At the GFN1-xTB (tight binding) level, Pd7Pb in Fm-3m shows a longitudinal speed of sound in a polycrystal of 3.885 km/s, a transverse speed of sound in a polycrystal of 1.584 km/s and an elastic Debye temperature of 210.2 K.

At the DFT (PBEsol) level, Cr3Al2B2 in Cmmm (+2% biaxial strain in the (001) plane) (remark: not the ground state) shows a volume of 10.7 Å³/atom.

At the r2SCAN meta-GGA level, SrCu3Si4O12 in Im-3 shows an energy of formation of -2.21 eV/atom.

At the PET-OMat-S (machine-learned potential) level, Ca2Si3O8 in C2/m (+0.5% biaxial strain in the (001) plane) shows an energy relative to the unstrained cell of 0.341 meV/atom and a mean in-plane stress, positive in tension of 1.027 GPa.